Calculated properties

AlAs [#136] by r2SCAN meta-GGA → Voigt–Reuss–Hill shear modulus 23.43 GPa, Hill Young's modulus E_H 63.20 GPa, stiffness matrix element C11 81.75 GPa, stiffness matrix element C12 69.56 GPa, stiffness matrix element C13 46.15 GPa; vs expt.: AlAs (F-43m): shear modulus 42.4 GPa, Young's modulus 116 GPa
YSc₅N₆ [#47] by PET-OMAD-S (machine-learned potential) → Voigt–Reuss–Hill shear modulus 153.5 GPa, Hill Young's modulus E_H 364.5 GPa, Hill-averaged Poisson ratio 0.187, speed of sound (longitudinal, polycrystalline) 9.203 km/s, polycrystalline transverse sound velocity 5.708 km/s, θ_D from elastic constants 825.7 K